Calculated properties

[HSE06] tetragonal ordered BeSe0.4Te0.6 [I-4m2]: elastic stiffness coefficient c13 = 43.88 GPa, elastic stiffness coefficient c33 = 113.0 GPa, elastic stiffness coefficient c44 = 58.48 GPa, ν_VRH = 0.212, longitudinal sound velocity vl (polycrystalline) = 5.222 km s⁻¹, isotropic aggregate VS = 3.156 km s⁻¹
[PBEsol] rhombohedral ordered In0.5Al2.5N2As [R3]: elastic stiffness coefficient c13 = 52.06 GPa, elastic stiffness coefficient c33 = 167.8 GPa, elastic stiffness coefficient c44 = 25.74 GPa, ν_VRH = 0.318, longitudinal sound velocity vl (polycrystalline) = 6.326 km s⁻¹, isotropic aggregate VS = 3.266 km s⁻¹
[HSE06] HfNbZnIn [P4mm]: elastic stiffness coefficient c13 = 81.23 GPa, elastic stiffness coefficient c33 = 189.9 GPa, elastic stiffness coefficient c44 = 93.27 GPa, ν_VRH = 0.287, longitudinal sound velocity vl (polycrystalline) = 4.542 km s⁻¹, isotropic aggregate VS = 2.483 km s⁻¹
[SG4] rhombohedral ordered Mg0.5Hg0.5O [R-3m]: elastic stiffness coefficient c13 = 56.87 GPa, elastic stiffness coefficient c33 = 412.6 GPa, elastic stiffness coefficient c44 = 1.84 GPa, ν_VRH = 0.387
[PBEsol] Eu2Cu2SiGe [P-6m2]: elastic stiffness coefficient c13 = 52.85 GPa, elastic stiffness coefficient c33 = 70.43 GPa, elastic stiffness coefficient c44 = 45.45 GPa, highest spin moment of any atom = 6.602 Bohr magnetons, ν_VRH = 0.273, longitudinal sound velocity vl (polycrystalline) = 4.099 km s⁻¹
[PBEsol] hexagonal CuLuO2 [P6_3/mmc]: elastic stiffness coefficient c13 = 102.5 GPa, elastic stiffness coefficient c33 = 318.7 GPa, elastic stiffness coefficient c44 = 13.90 GPa, ν_VRH = 0.374
[HISS] rhombohedral Co2LaSi [R-3m]: elastic stiffness coefficient c13 = 77.71 GPa, elastic stiffness coefficient c33 = 172.6 GPa, elastic stiffness coefficient c44 = 18.98 GPa, ν_VRH = 0.343, longitudinal sound velocity vl (polycrystalline) = 4.987 km s⁻¹, isotropic aggregate VS = 2.437 km s⁻¹
[PBEsol] trigonal Al2As3Ga4P3 [P3m1]: elastic stiffness coefficient c13 = 34.75 GPa, elastic stiffness coefficient c33 = 169.3 GPa, elastic stiffness coefficient c44 = 36.14 GPa, ν_VRH = 0.256, empirically estimated Vickers hardness = 6.795 GPa, longitudinal sound velocity vl (polycrystalline) = 5.713 km s⁻¹
[PBEsol] CoPd5 [P-62m]: elastic stiffness coefficient c13 = 146.8 GPa, elastic stiffness coefficient c33 = 320.4 GPa, elastic stiffness coefficient c44 = 41.21 GPa, highest spin moment of any atom = 2.214 Bohr magnetons, ν_VRH = 0.367, longitudinal sound velocity vl (polycrystalline) = 4.945 km s⁻¹
[PBEsol] tetragonal GaMgNi2 [P4/mmm]: elastic stiffness coefficient c13 = 111.1 GPa, elastic stiffness coefficient c33 = 128.4 GPa, elastic stiffness coefficient c44 = 92.98 GPa, Drude ħω_p (rms average over x, y and z) = 6.428 eV, ab-plane unscreened plasma frequency = 6.571 eV, ħω_p,c = 6.133 eV
[vdW-DF] rhombohedral GeNaP [R3m]: elastic stiffness coefficient c13 = 15.33 GPa, elastic stiffness coefficient c33 = 58.54 GPa, elastic stiffness coefficient c44 = 14.90 GPa, ν_VRH = 0.223, longitudinal sound velocity vl (polycrystalline) = 4.707 km s⁻¹, isotropic aggregate VS = 2.810 km s⁻¹
[PBEsol] tetragonal AuYZr2 [P4mm]: elastic stiffness coefficient c13 = 74.37 GPa, elastic stiffness coefficient c33 = 104.0 GPa, elastic stiffness coefficient c44 = 57.62 GPa, Drude ħω_p (rms average over x, y and z) = 3.446 eV, ab-plane unscreened plasma frequency = 3.645 eV, ħω_p,c = 3.010 eV
[PBEsol] VMo [P4/nmm]: elastic stiffness coefficient c13 = 150.9 GPa, elastic stiffness coefficient c33 = 412.7 GPa, elastic stiffness coefficient c44 = 63.94 GPa, Drude ħω_p (rms average over x, y and z) = 7.436 eV, ab-plane unscreened plasma frequency = 7.540 eV, ħω_p,c = 7.223 eV
[PBEsol] Ru2PtPd [P4/mmm]: elastic stiffness coefficient c13 = 232.2 GPa, elastic stiffness coefficient c33 = 416.5 GPa, elastic stiffness coefficient c44 = 195.3 GPa, ν_VRH = 0.289, longitudinal sound velocity vl (polycrystalline) = 5.714 km s⁻¹, isotropic aggregate VS = 3.112 km s⁻¹
[PBEsol] rhombohedral AsLa2Se [R-3m]: elastic stiffness coefficient c13 = 57.38 GPa, elastic stiffness coefficient c33 = 104.0 GPa, elastic stiffness coefficient c44 = 61.55 GPa, Drude ħω_p (rms average over x, y and z) = 4.266 eV, ab-plane unscreened plasma frequency = 4.240 eV, ħω_p,c = 4.317 eV
[PBEsol] rhombohedral Al3RhS6 [R-3]: elastic stiffness coefficient c13 = 51.45 GPa, elastic stiffness coefficient c33 = 119.5 GPa, elastic stiffness coefficient c44 = 50.12 GPa, ν_VRH = 0.246, longitudinal sound velocity vl (polycrystalline) = 6.441 km s⁻¹, isotropic aggregate VS = 3.738 km s⁻¹
[PBEsol] rhombohedral BaGeSrZn [R3m]: elastic stiffness coefficient c13 = 7.06 GPa, elastic stiffness coefficient c33 = 37.38 GPa, elastic stiffness coefficient c44 = 5.82 GPa, ν_VRH = 0.255, longitudinal sound velocity vl (polycrystalline) = 3.155 km s⁻¹, isotropic aggregate VS = 1.809 km s⁻¹
[HSE06] tetragonal ordered Mg0.5Hg0.5Te [I-42d]: elastic stiffness coefficient c13 = 32.88 GPa, elastic stiffness coefficient c33 = 51.13 GPa, elastic stiffness coefficient c44 = 20.02 GPa, ν_VRH = 0.335, longitudinal sound velocity vl (polycrystalline) = 3.159 km s⁻¹, isotropic aggregate VS = 1.573 km s⁻¹
[PBEsol] trigonal Mn2Ni9Sn [P-3m1]: elastic stiffness coefficient c13 = 111.5 GPa, elastic stiffness coefficient c33 = 368.7 GPa, elastic stiffness coefficient c44 = 80.77 GPa, highest spin moment of any atom = 3.136 Bohr magnetons, ν_VRH = 0.298, longitudinal sound velocity vl (polycrystalline) = 5.902 km s⁻¹
[PBEsol] rhombohedral ordered Mg0.25Hg0.25Zn0.5Se [R3m]: elastic stiffness coefficient c13 = 37.00 GPa, elastic stiffness coefficient c33 = 98.23 GPa, elastic stiffness coefficient c44 = 15.76 GPa, ν_VRH = 0.345, longitudinal sound velocity vl (polycrystalline) = 3.791 km s⁻¹, isotropic aggregate VS = 1.845 km s⁻¹
[optB88-vdW] rhombohedral AlPtSr2 [R3m]: elastic stiffness coefficient c13 = 16.38 GPa, elastic stiffness coefficient c33 = 31.62 GPa, elastic stiffness coefficient c44 = 6.43 GPa, ν_VRH = 0.375, longitudinal sound velocity vl (polycrystalline) = 2.808 km s⁻¹, isotropic aggregate VS = 1.257 km s⁻¹
[PBEsol] tetragonal ordered NaMgAs0.5Sb0.5 [P4mm]: elastic stiffness coefficient c13 = 17.55 GPa, elastic stiffness coefficient c33 = 58.99 GPa, elastic stiffness coefficient c44 = 14.63 GPa, ν_VRH = 0.255, longitudinal sound velocity vl (polycrystalline) = 4.169 km s⁻¹, isotropic aggregate VS = 2.391 km s⁻¹
[LDA] Cu3TaS3Te [R3m]: elastic stiffness coefficient c13 = 36.82 GPa, elastic stiffness coefficient c33 = 87.21 GPa, elastic stiffness coefficient c44 = 38.75 GPa, ν_VRH = 0.244, longitudinal sound velocity vl (polycrystalline) = 3.893 km s⁻¹, isotropic aggregate VS = 2.264 km s⁻¹
[PBEsol] tetragonal P2Zn [I4_122]: elastic stiffness coefficient c13 = 43.05 GPa, elastic stiffness coefficient c33 = 144.2 GPa, elastic stiffness coefficient c44 = 57.02 GPa, ν_VRH = 0.244
[rVV10] rhombohedral Br6Na2Ru [R-3]: elastic stiffness coefficient c13 = 13.15 GPa, elastic stiffness coefficient c33 = 28.40 GPa, elastic stiffness coefficient c44 = 9.52 GPa, highest spin moment of any atom = 1.358 Bohr magnetons, ν_VRH = 0.309
[HSE06] tetragonal Ru2TaZr [P4/mmm]: elastic stiffness coefficient c13 = 163.8 GPa, elastic stiffness coefficient c33 = 295.7 GPa, elastic stiffness coefficient c44 = 78.49 GPa, ν_VRH = 0.319, longitudinal sound velocity vl (polycrystalline) = 5.389 km s⁻¹, isotropic aggregate VS = 2.780 km s⁻¹
[PBEsol] rhombohedral ordered In0.8Al0.2As0.2P0.8 [R3m]: elastic stiffness coefficient c13 = 38.37 GPa, elastic stiffness coefficient c33 = 128.2 GPa, elastic stiffness coefficient c44 = 28.55 GPa, ν_VRH = 0.291, empirically estimated Vickers hardness = 4.962 GPa, longitudinal sound velocity vl (polycrystalline) = 4.934 km s⁻¹
[PBEsol] hexagonal NbPtZn [P-6m2]: elastic stiffness coefficient c13 = 98.66 GPa, elastic stiffness coefficient c33 = 423.1 GPa, elastic stiffness coefficient c44 = 67.11 GPa, Drude ħω_p (rms average over x, y and z) = 5.334 eV, ab-plane unscreened plasma frequency = 4.064 eV, ħω_p,c = 7.233 eV
[PBEsol] tetragonal InYZr [I4mm]: elastic stiffness coefficient c13 = 71.94 GPa, elastic stiffness coefficient c33 = 96.62 GPa, elastic stiffness coefficient c44 = 72.58 GPa, Drude ħω_p (rms average over x, y and z) = 3.710 eV, ab-plane unscreened plasma frequency = 4.132 eV, ħω_p,c = 2.676 eV
[PBEsol] rhombohedral AgIO2Sr2 [R-3m]: elastic stiffness coefficient c13 = 30.92 GPa, elastic stiffness coefficient c33 = 83.57 GPa, elastic stiffness coefficient c44 = 14.76 GPa, ν_VRH = 0.336, longitudinal sound velocity vl (polycrystalline) = 3.832 km s⁻¹, isotropic aggregate VS = 1.905 km s⁻¹
[PBEsol] Cd3Mg2S4Se [R3m]: elastic stiffness coefficient c13 = 40.23 GPa, elastic stiffness coefficient c33 = 91.55 GPa, elastic stiffness coefficient c44 = 14.89 GPa, ν_VRH = 0.364, longitudinal sound velocity vl (polycrystalline) = 4.467 km s⁻¹, isotropic aggregate VS = 2.066 km s⁻¹
[r2SCAN] rhombohedral AsCuSSi [R3m]: elastic stiffness coefficient c13 = 41.72 GPa, elastic stiffness coefficient c33 = 169.3 GPa, elastic stiffness coefficient c44 = 34.27 GPa, ν_VRH = 0.281, longitudinal sound velocity vl (polycrystalline) = 5.737 km s⁻¹, isotropic aggregate VS = 3.168 km s⁻¹